Computed values

At the r²SCAN level, Lu3ScSi4O14 (space group P2) (temperature: 300) shows a lattice thermal conductivity κL in the c direction at 300 K from the phonon BTE with the r2SCAN functional of 7.39 W m⁻¹ K⁻¹.